Calculated properties

Task: estimate the r²SCAN result for C (No. 227) (shear plane (111), shear direction [1-10], remaining stresses zero).
Answer: d(C–C) (most elongated C–C bond, shear strain γ = 0%) 1.541 Å, d(C–C) (most elongated C–C bond, shear strain γ = 1.4%) 1.541 Å, d(C–C) (most elongated C–C bond, shear strain γ = 3.5%) 1.542 Å, d(C–C) (most elongated C–C bond, shear strain γ = 7%) 1.547 Å, d(C–C) (most elongated C–C bond, shear strain γ = 10.5%) 1.554 Å and d(C–C) (most elongated C–C bond, shear strain γ = 14%) 1.565 Å